Computed values

Cs2RhF4Cl2(100) slab (space group I4/mmm), 6.9-Å-thick slab; r²SCAN+D3(BJ)-ATM; largest on-site spin moment: 0.655 μB